Crystal, Symmetry, Case, Method, Result, lab value
tetragonal PbAlI5, No. 82, -, r²SCAN+rVV10, theoretical electronic band gap 2.39 eV, -
rhombohedral Li2PdPt, No. 166, -, "r²SCAN, from the optical spectrum", "ωp,intra 6.46 eV", -
HgPtO2, R-3m, -, optB86b-vdW, density 10.87 g/cm3; DOS at the Fermi level 0.335 per eV per atom, -
CaAl2SiO6, P21/c, -, r2SCAN, enthalpy of formation -3.29 eV atom⁻¹, "CaAl2SiO6 (Ca-Tschermak clinopyroxene, C2/c): formation enthalpy = -3306 kJ/mol (298 K)"
hexagonal NaSrCu2P2, No. 187, -, r2SCAN, magnetic moment 0.00 μB/atom, -
tetragonal Mg2RhH2, No. 139, -, PBEsol, electron-phonon resistivity at 300 K 19.8 μΩ-cm, -
RbTi2N3, P-3m1, "gap: HSE06, wavelength: 589, thickness: 500", "r²SCAN with independent particles and HSE06's gap, at 589 nm", sub-direct-gap refractive index n(589 nm) 3.40; Δn at 589 nm (for hν < direct Eg) 0.862, -
Li3AgCr2O8, P-3, no spin, r2SCAN, density 3.74 g/cm3; cohesive energy of the solid 4.52 eV atom⁻¹, -